DFT results

Within RPBE//r2SCAN+rVV10, the etch step (*C)3SiH + CH3(g) → (*C)3Si• + CH4(g) (CH3• taking H) on (0001)-oriented 4H-SiC in which every outermost silicon atom carries one hydrogen atom (periodic slab with a lateral area of 0.98 nm²) (remark: not checked against measurements; on the hexagonally stacked one of this polytype's two terraces) is found to have an adsorption energy before reaction (negative if bound) of 0.03 eV, a reaction energy (from the separated reactants to the separated products) of -0.92 eV, a reaction energy (from the separated reactants to the adsorbed products, before desorption) of -0.89 eV and a desorption energy of the gaseous product of -0.03 eV.

The reaction O-SiMe3* + AlCl3 → O-AlCl2* + SiMe3Cl (inhibitor's displacement; following O-H* + SiMe3(NMe2) → O-SiMe3* + HNMe2; the grafted Si is bonded to one O of the surface) on low-cristobalite SiO2(101) with 4.9 single silanol groups per square nanometre (1.63 nm² slab cell) was studied in ωB97M-V//r2SCAN+rVV10 (remark: not checked against measurements), where its adsorption energy before reaction (negative if bound) equals -1.66 eV and its reaction energy (from the separated reactants to the separated products, at the best site found) equals -0.91 eV.

Within HSE06-D3(BJ)//r2SCAN+rVV10, the reaction SnCl2(g) + H* → SnHCl2* (insertion in a surface bond) at a surface Si atom on H-covered Si(001)-2×1 (2.36 nm² cell) (remark: not checked against measurements) is found to have an adsorption energy before reaction (negative if bound) of -0.79 eV and a reaction energy (from the separated reactants to the product) of -0.69 eV.

Within rev-vdW-DF2//r2SCAN+rVV10, the etch step F2(g) → F (on a further Si) + F (on its neighbour Si and a further Ge), with the surface's Si-Ge parted (the first reaction of F2 near the Si-Ge dimer bond of (*Ge)(*GeF)(*Si)SiF) on Si0.5Ge0.5(100)-2×1 capped with one F per dimer atom (site with one Si atom initially bonded to one F (1.59 Å), one Si (2.36 Å) and two Ge (2.39, 2.47 Å), 1.22 nm² surface cell) (remark: not checked against measurements; one random arrangement of the alloy) is found to have an adsorption energy before reaction (negative if bound) of -0.14 eV and a reaction energy (from the separated reactants to the product) of -5.41 eV.

The etch step NF3(g) → F (on 1 Ru) + NF2 (on 1 Ru) (NF3 breaking its N-F bond) on bare RuAl(110) (1.00 nm² cell) was studied in rev-vdW-DF2//r2SCAN+rVV10 (remark: not checked against measurements; its electronic state is in doubt; r2SCAN+rVV10's magnetism here may be an artefact), where its adsorption energy before reaction (negative if bound) equals -0.65 eV and its reaction energy (from the separated reactants to the product) equals -2.55 eV.

The etch step CHF3(g) → CF2 (near the surface, with no covalent bond to it) + F (on 1 Al) + H (on 1 N) (CHF3 breaking its C-F bond) on (10-10) face of AlN with no preadsorbed species (periodic slab with a lateral area of 0.93 nm²) was studied in HSE06-D3(BJ)//r2SCAN+rVV10 (remark: not checked against measurements), where its adsorption energy before reaction (negative if bound) equals -0.68 eV and its reaction energy (from the separated reactants to the product) equals -1.18 eV.

The reaction BH3(g) → BH2* + H* (dissociative adsorption) at the two atoms of one dimer (bare Si and bare Si) on bare Si(001)-2×1 surface with one Sn atom occupying the closest equivalent top-layer position that has no bond to the site (2.36 nm² slab cell) was studied in RPBE//r2SCAN+rVV10 (remark: not checked against measurements), where its adsorption energy before reaction (negative if bound) equals -1.61 eV and its reaction energy (from the separated reactants to the product) equals -1.55 eV.

Within ωB97M-V//r2SCAN+rVV10, the ligand transfer F* + HCOOH → HCOO* + HF, which hands HCOO to a top Ga atom (originally bonded to 3 F and 2 O) on F-terminated β-Ga2O3(010) (11.6 F/nm²) (lateral cell area of 1.37 nm²) (remark: not checked against measurements; the surface is metastable, as it has a lower form) is found to have an adsorption energy before reaction (negative if bound) of -1.64 eV, a reaction energy (from the separated reactants to the adsorbed products, before desorption) of -1.52 eV and a reaction energy (from the separated reactants to the separated products, in the surface's lowest form found) of -1.07 eV.